| formula | symmetry | functional | calculated excess of the least direct gap over the band gap, by the optimally tuned hybrid [eV] |
|---|---|---|---|
| Ga₂Al₄O₉ | C2/m | an optimally tuned hybrid (PBE-based, with a spin-orbit correction) | 0.09 |
| ordered Mg₀.₅Zn₀.₅Te₀.₅S₀.₅ | R3m | an optimally tuned hybrid (PBE-based, with a spin-orbit correction) | 0.00 |